Calculated properties

## calcium zirconate (CaZrO3) [P3m1], (11-20) slab, 5.3-Å-thick slab
HSE06@PBE results
conduction band minimum below the vacuum level: 1.35 eV

## Li4H3O3Cl [P2_1/m]
DFT (PBEsol) results
mean atomic volume: 10.9 Å³/atom